Computed values

Q: What does r²SCAN give for Au2 Ca1 Y2 [#127]?
A: The plasma frequency is 2.86 eV, the root-mean-square Fermi velocity is 2.91 ×10⁵ m/s, the ρλ is 19.1 ×10⁻¹⁶ Ω m², the ω_p,min is 2.71 eV, the maximum plasma frequency is 3.13 eV and the ρλ product along the best axis is 17.5 ×10⁻¹⁶ Ω m².

Task: estimate the r2SCAN+rVV10 result for Na2SnAs2Se6 [P-3].
Answer: theoretical electronic band gap 0.63 eV

Q: What does r2SCAN+rVV10 give for La4FeSb2Se10 [Pbcm]?
A: The net magnetization is 0.00 μB/atom.

Task: estimate the r2SCAN+rVV10 result for Nb2 Pd1 S2 Se4 [#12].
Answer: shear modulus 23.3 GPa, Young's modulus E 59.4 GPa, Poisson coefficient 0.27, mass density 5.86 g/cm3, bulk modulus 34.9 GPa and A_U 3.7

Task: estimate the r2SCAN+rVV10 result for Ca11InSb9 [Iba2].
Answer: centroid of the occupied Sb 5p PDOS (E_VBM = 0) -1.85 eV

Task: estimate the r2SCAN+rVV10 result for K1 Se3 Ti1 Zn1 [#11].
Answer: volume 24.5 Å³/atom

Q: What does r²SCAN give for Ag3 Al1 Ca3 [#12]?
A: The Ca 3d partial density of states at the Fermi level per eV per Ca atom is 0.51, the Ag 4d partial density of states at the Fermi level per eV per Ag atom is 0.045 and the Al 3p partial density of states at the Fermi level per eV per Al atom is 1.02.

Task: estimate the r2SCAN+rVV10 result for K3 Np1 S6 Sn2 [#12].
Answer: Bader volume averaged over K sites 21.0 Å3, Bader volume averaged over Np sites 19.4 Å3, Bader volume averaged over Sn sites 20.9 Å3 and Bader volume averaged over S sites 31.5 Å3

Q: What does r²SCAN give for Nb2 Pd1 Ti3 [#123]?
A: The ρλ figure of merit along the worst transport axis is 27.9 ×10⁻¹⁶ Ω m².

Q: What does r²SCAN give for Ir3 Ni1 Si2 [#26]?
A: The abs(m_spin) on Ni (SOC) is 0.16 Bohr magnetons.

Task: estimate the r²SCAN result for Au3 Nb1 Pd12 [#123].
Answer: average Bader charge of Nb 1.58 e, average Bader charge of Pd -0.09 e and average Bader charge of Au -0.18 e

Task: estimate the r2SCAN+rVV10 result for Au1 Br1 Cs3 F1 [#11].
Answer: Bader volume averaged over Cs sites 39.7 Å3, Bader volume averaged over Au sites 51.2 Å3, Bader volume averaged over Br sites 47.3 Å3 and Bader volume averaged over F sites 19.0 Å3